Computed values

monoclinic gallium sesquioxide, substitutional cobalt on the gallium site, octahedral Ga site, neutral, 1e20 defects/cm³ / r2SCAN + T-matrix and Boltzmann transport (remark: this method missed its lab check; the longest shear waves are probably too slow) / average defect scattering rate of 1 THz phonons from the force-constant difference alone 0.058 ns⁻¹
zincblende carborundum, substitutional calcium on the silicon site, charge +1, 3 unpaired electrons, no free-carrier scattering, 1e20 defects/cm³ / PBEsol (partly with r2SCAN force constants) + T-matrix and Boltzmann transport (remark: the same calculation in r2SCAN missed its lab check on dopants that give free carriers; the defect's scattering is probably a little low; leaves out scattering by the defect's spin or reorientation; from a small supercell, whose images affect the defect strongly) / average defect scattering rate of 2 THz phonons from the force-constant difference alone 1.6 ns⁻¹ / average defect scattering rate of 3 THz phonons from the force-constant difference alone 18 ns⁻¹ / average defect scattering rate of 4 THz phonons from the force-constant difference alone 470 ns⁻¹ / average defect scattering rate of 6 THz phonons from the force-constant difference alone 91 ns⁻¹ / average defect scattering rate of 8 THz phonons from the force-constant difference alone 110 ns⁻¹ / average defect scattering rate of 12 THz phonons from the force-constant difference alone 100 ns⁻¹